Task: estimate the r2SCAN meta-GGA result for Mg at the Σ13 (510) symmetric tilt grain boundary about [001] in bcc Mo (Γ = 1/0.76 atoms/nm²) (remark: not checked against measurements).
Answer: surface segregation energy from a substitutional site in bulk Mo, solute at its most stable site on either fracture surface (negative if bound) -2.31 eV